DFT results

r2SCAN predicts that Sr₂Ag₂Al in C2/m, monoclinic has an electrons per atom (filled shells, Ag 4d) of 9.9, a band centre from the Fermi level (filled shells, Ag 4d) of -5.14 eV, an electrons per atom (filled shells, Al 3p) of 2.8 and a band centre from the Fermi level (filled shells, Al 3p) of -2.00 eV.
r2SCAN+rVV10 predicts that C₁₄H₁₄CdN₂O₅ in P1̄, triclinic has an electrons per atom (filled shells, C 2p) of 2.7, a band centre from the valence band top (filled shells, C 2p) of -4.51 eV, an electrons per atom (filled shells, O 2p) of 4.8 and a band centre from the valence band top (filled shells, O 2p) of -2.78 eV.
r2SCAN+rVV10 gives C₁₇H₁₂F₄O in P1̄, triclinic an electrons per atom (filled shells, C 2p) of 2.7, a band centre from the valence band top (filled shells, C 2p) of -5.18 eV, an electrons per atom (filled shells, H 1s) of 0.7, a band centre from the valence band top (filled shells, H 1s) of -5.38 eV, an electrons per atom (filled shells, O 2p) of 4.3 and a band centre from the valence band top (filled shells, O 2p) of -4.56 eV.
r2SCAN predicts that Y₂Ni₄ZnGa₃ in P4̄m2, tetragonal has an electrons per atom (filled shells, Y 4d) of 2.1, a band centre from the Fermi level (filled shells, Y 4d) of -2.56 eV, an electrons per atom (filled shells, Ni 3d) of 8.9, a band centre from the Fermi level (filled shells, Ni 3d) of -1.95 eV, an electrons per atom (filled shells, Zn 3d) of 9.9 and a band centre from the Fermi level (filled shells, Zn 3d) of -7.35 eV.
r2SCAN predicts that Ga₄Al₅ in Cmmm, orthorhombic has an electrons per atom (filled shells, Ga 4s) of 1.2, a band centre from the Fermi level (filled shells, Ga 4s) of -5.71 eV, an electrons per atom (filled shells, Ga 4p) of 2.0, a band centre from the Fermi level (filled shells, Ga 4p) of -4.21 eV, an electrons per atom (filled shells, Al 3p) of 2.0 and a band centre from the Fermi level (filled shells, Al 3p) of -4.67 eV.
r2SCAN+U predicts that LaScNpO₆ in P3̄1c, trigonal has an electrons per atom (filled shells, La 5d) of 1.0, a band centre from the valence band top (filled shells, La 5d) of -2.66 eV, an electrons per atom (filled shells, La 4f) of 0.2, a band centre from the valence band top (filled shells, La 4f) of -1.69 eV, an electrons per atom (filled shells, Sc 3d) of 1.1 and a band centre from the valence band top (filled shells, Sc 3d) of -2.47 eV.
r2SCAN predicts that Hf₂RhPd in C2/m, monoclinic has an electrons per atom (filled shells, Hf 5d) of 2.9, a band centre from the Fermi level (filled shells, Hf 5d) of -2.64 eV, an electrons per atom (filled shells, Rh 4d) of 8.3, a band centre from the Fermi level (filled shells, Rh 4d) of -3.21 eV, an electrons per atom (filled shells, Pd 4d) of 9.2 and a band centre from the Fermi level (filled shells, Pd 4d) of -3.95 eV.
r2SCAN predicts that Ca₂Pt₄ZnAl₃ in P4̄m2, tetragonal has an electrons per atom (filled shells, Pt 5d) of 9.2, a band centre from the Fermi level (filled shells, Pt 5d) of -3.87 eV, an electrons per atom (filled shells, Zn 3d) of 10, a band centre from the Fermi level (filled shells, Zn 3d) of -7.48 eV, an electrons per atom (filled shells, Al 3p) of 2.4 and a band centre from the Fermi level (filled shells, Al 3p) of -3.54 eV.
r2SCAN+rVV10 gives SrAuSb in P6₃/mmc, hexagonal an electrons per atom (filled shells, Au 5d) of 9.8, a band centre from the Fermi level (filled shells, Au 5d) of -5.34 eV, an electrons per atom (filled shells, Sb 5s) of 1.7, a band centre from the Fermi level (filled shells, Sb 5s) of -10.12 eV, an electrons per atom (filled shells, Sb 5p) of 4.4 and a band centre from the Fermi level (filled shells, Sb 5p) of -3.18 eV.
r2SCAN gives SrLaRu₂O₆ in Pmn2₁, orthorhombic an electrons per atom (filled shells, O 2p) of 4.9 and a band centre from the Fermi level (filled shells, O 2p) of -4.67 eV.
r2SCAN predicts that LaZn₁₁Al in C2/m, monoclinic has an electrons per atom (filled shells, La 5d) of 3.4, a band centre from the Fermi level (filled shells, La 5d) of -2.36 eV, an electrons per atom (filled shells, La 4f) of 0.2, a band centre from the Fermi level (filled shells, La 4f) of -1.84 eV, an electrons per atom (filled shells, Zn 3d) of 10 and a band centre from the Fermi level (filled shells, Zn 3d) of -7.86 eV.
r2SCAN+rVV10 predicts that Rb₅AuOBr₂ in Cmcm, orthorhombic has an electrons per atom (filled shells, Br 4p) of 5.8 and a band centre from the valence band top (filled shells, Br 4p) of -3.26 eV.
r2SCAN+rVV10 gives Cs₈At₃Cl₄ in C2/m, monoclinic an electrons per atom (filled shells, Cs 5p) of 6.0, a band centre from the Fermi level (filled shells, Cs 5p) of -10.79 eV, an electrons per atom (filled shells, At 6p) of 5.7, a band centre from the Fermi level (filled shells, At 6p) of -4.11 eV, an electrons per atom (filled shells, Cl 3p) of 5.8 and a band centre from the Fermi level (filled shells, Cl 3p) of -4.86 eV.
r2SCAN predicts that YPt₂Zn₂ in I4/mmm, tetragonal has an electrons per atom (filled shells, Y 4d) of 2.0, a band centre from the Fermi level (filled shells, Y 4d) of -3.09 eV, an electrons per atom (filled shells, Pt 5d) of 9.2, a band centre from the Fermi level (filled shells, Pt 5d) of -3.41 eV, an electrons per atom (filled shells, Zn 3d) of 10 and a band centre from the Fermi level (filled shells, Zn 3d) of -7.38 eV.
r2SCAN predicts that Li₃CeU₂S₆ in C2/m, monoclinic has an electrons per atom (filled shells, Ce 5d) of 1.8, an electrons per atom (filled shells, Ce 4f) of 1.2, a band centre from the Fermi level (filled shells, Ce 4f) of -0.63 eV, an electrons per atom (filled shells, U 6d) of 2.1, an electrons per atom (filled shells, U 5f) of 3.1 and a band centre from the Fermi level (filled shells, U 5f) of -0.79 eV.
r2SCAN+rVV10 gives C6H17NO2P2 in P-1 an electrons per atom (filled shells, O 2p) of 5.0, a band centre from the valence band top (filled shells, O 2p) of -2.23 eV, an electrons per atom (filled shells, N 2p) of 3.7 and a band centre from the valence band top (filled shells, N 2p) of -3.87 eV.